initially bare W(110), after adsorbing 7.1 N per nm², reaction NH3(g) → N(surface) + 3/2 H2(g), 0.85 nm² cell | RPBE//r²SCAN+rVV10 (remark: r2SCAN+rVV10 missed its lab check) | mean reaction energy (from zero up to this coverage) -0.59 eV
initially bare Ge(100), with buckled dimers (p(2×2)), after adsorbing 9.4 I per nm², reaction HI(g) → I(surface) + 1/2 H2(g), 1.28 nm² cell | HSE06//r²SCAN+rVV10 (remark: r2SCAN+rVV10 missed its lab check on metals; a rebuilt layer, which a real surface needn't reach) | mean reaction energy (from zero up to this coverage) -0.81 eV
GaN(10$\bar{1}$0) with one NH$_2$ on each top Ga and one H on each top N, after 6.1 NH$_2$ per nm² are replaced by F, reaction NH2(surface) + 1/2 F2(g) → F(surface) + 1/2 N2(g) + H2(g), simulation cell with a 0.99 nm² cross-section parallel to the surface | rev-vdW-DF2//r²SCAN+rVV10 (remark: not checked against measurements) | mean reaction energy (from zero up to this coverage) -2.53 eV
initially bare α-Al2O3(1-102), after replacing 1.6 O per nm² by 2 Br each, reaction O(surface) + 2 HBr(g) → 2 Br(surface) + H2O(g), 1.22 nm² cell | HSE06//r²SCAN+rVV10 (remark: not checked against measurements; a rebuilt layer, which a real surface needn't reach) | mean reaction energy (from zero up to this coverage) -1.09 eV | mean reaction energy (from 0.8 per nm² up to this coverage) -1.31 eV
bare Rh(111) following nitrogen adsorption, 5.4 × 10¹⁴ cm⁻² N added, reaction 1/2 N2(g) → N(surface), simulation cell with a 0.75 nm² cross-section parallel to the surface | rev-vdW-DF2//r²SCAN+rVV10 (remark: r2SCAN+rVV10 missed its lab check; r2SCAN+rVV10's magnetism here may be an artefact) | mean reaction energy (from zero up to this coverage) -0.35 eV | mean reaction energy (from 4.0 per nm² up to this coverage) -0.21 eV
initially bare Nb(110), after adsorbing 1.1 Br per nm², reaction Br(g) → Br(surface), 0.92 nm² cell | r²SCAN+rVV10 (remark: this method missed its lab check) | mean reaction energy (from zero up to this coverage) -4.72 eV
Si–Co–Si-terminated CoSi$_2$(111) dosed from the pristine state to 0.9 adsorbed N per nm², reaction NH3(g) → N(surface) + 3/2 H2(g), simulation cell with a 1.10 nm² cross-section parallel to the surface | RPBE//r²SCAN+rVV10 (remark: not checked against measurements; a rebuilt layer, which a real surface needn't reach; r2SCAN+rVV10's magnetism here may be an artefact) | mean reaction energy (from zero up to this coverage) 1.19 eV
bare Mo(211) following sulfur adsorption, 12.4 × 10¹⁴ cm⁻² S added, reaction S(g) → S(surface), simulation cell with a 0.97 nm² cross-section parallel to the surface | rev-vdW-DF2//r²SCAN+rVV10 (remark: r2SCAN+rVV10 missed its lab check; a rebuilt layer, which a real surface needn't reach; r2SCAN+rVV10's magnetism here may be an artefact) | mean reaction energy (from zero up to this coverage) -5.29 eV
initially bare Ta(110), after adsorbing 4.3 O per nm², reaction H2O(g) → O(surface) + H2(g), 0.92 nm² cell | rev-vdW-DF2//r²SCAN+rVV10 (remark: r2SCAN+rVV10 missed its lab check) | mean reaction energy (from zero up to this coverage) -2.67 eV
4.5 nm⁻² HF adsorbed on β-Si$_3$N$_4$(10$\bar{1}$0) with 4.5 nm⁻² NH$_2$ and 4.5 nm⁻² NH, reaction HF(g) → HF(surface, split or whole), simulation cell with a 1.32 nm² cross-section parallel to the surface | RPBE//r²SCAN+rVV10 (remark: not checked against measurements) | mean reaction energy (from zero up to this coverage) -1.23 eV | mean reaction energy (from 3.0 per nm² up to this coverage) -1.20 eV
initially bare bixbyite Y$_2$O$_3$(111) surface after replacement of 6.2 O/nm² with Br (2 Br per O replaced), reaction O(surface) + Br2(g) → 2 Br(surface) + 1/2 O2(g), simulation cell with a 1.94 nm² cross-section parallel to the surface | HSE06//r²SCAN+rVV10 (remark: not checked against measurements; a rebuilt layer, which a real surface needn't reach) | mean reaction energy (from zero up to this coverage) -0.25 eV
fluorinated anatase TiO$_2$(101) with 5.2 terminal and 5.2 bridging F per nm², after replacement of 0.9 O per nm² by 2 F each, reaction O(surface) + F2(g) → 2 F(surface) + 1/2 O2(g), simulation cell with a 1.16 nm² cross-section parallel to the surface | RPBE//r²SCAN+rVV10 (remark: not checked against measurements; a rebuilt layer, which a real surface needn't reach) | mean reaction energy (from zero up to this coverage) -3.37 eV
ZrN (100) surface, bare before adsorption, with 9.5 × 10¹⁴ F atoms/cm² adsorbed, reaction 1/2 F2(g) → F(surface), simulation cell with a 0.84 nm² cross-section parallel to the surface | r²SCAN+rVV10 (remark: not checked against measurements; a rebuilt layer, which a real surface needn't reach; its electronic state is in doubt) | mean reaction energy (from zero up to this coverage) -4.95 eV | mean reaction energy (from 7.2 per nm² up to this coverage) -4.82 eV
bare Ir(100) following chlorine adsorption, 20.4 × 10¹⁴ cm⁻² Cl added, reaction HCl(g) → Cl(surface) + 1/2 H2(g), simulation cell with a 1.18 nm² cross-section parallel to the surface | RPBE//r²SCAN+rVV10 (remark: r2SCAN+rVV10 missed its lab check; a rebuilt layer, which a real surface needn't reach; r2SCAN+rVV10's magnetism here may be an artefact) | mean reaction energy (from zero up to this coverage) 0.27 eV
initially bare tetragonal SrTiO3(001), TiO2-ended, after replacing 14.9 O per nm² by S, reaction O(surface) + 1/2 S2(g) → S(surface) + 1/2 O2(g), simulation cell with a 1.21 nm² cross-section parallel to the surface | rev-vdW-DF2//r²SCAN+rVV10 (remark: not checked against measurements; a rebuilt layer, which a real surface needn't reach) | mean reaction energy (from zero up to this coverage) 1.89 eV
initially bare TiN(100), after adsorbing 2.8 I per nm², reaction 1/2 I2(g) → I(surface), 0.71 nm² cell | r²SCAN+rVV10 (remark: not checked against measurements) | mean reaction energy (from zero up to this coverage) -1.96 eV | mean reaction energy (from 1.4 per nm² up to this coverage) -1.80 eV